Simulation summary

r²SCAN+rVV10 gives the reaction SiH2Cl* → SiHCl* + H* (decomposition of an adsorbed fragment; the group's H moves to a surface Ge atom that is three or more bonds from its site, and its Si atom bonds to a surface Ge atom that is two bonds from its site) at the two atoms of one dimer (Ge-SiH2Cl and Ge-Cl) on otherwise clean Ge(001)-2×1, strained by −1.5% in its plane (2.48 nm² cell) (remark: this method missed its lab check on barriers; a higher saddle may lie on the way; a lower path may exist; a state with two lone dangling bonds may have a lower, spin-polarized form; other bonds change too; the reference surface relaxed to a lower form; the surface rearranged as it relaxed) a reaction barrier of 1.92 eV and a reverse reaction barrier of 1.61 eV.
HSE06-D3(BJ)//r²SCAN+rVV10 gives the reaction O-GaMe2* + Me2NNH2 → O-GaMe(NHNMe2)* + CH4 (co-reactant's ligand exchange; following O-H* + GaMe3 → O-GaMe2* + CH4; the grafted Ga is bonded to one O and one OH of the surface) on α-cristobalite SiO₂(101) slab with 4.9 single Si–OH groups per square nanometer of surface (lateral cell size 1.63 nm²) (remark: r2SCAN+rVV10 missed its lab check on barriers) a ΔE‡ relative to the adsorbed reactants of 1.30 eV, a ΔE‡ relative to separated reactants of -0.01 eV and a reverse barrier from the adsorbed products of 0.82 eV.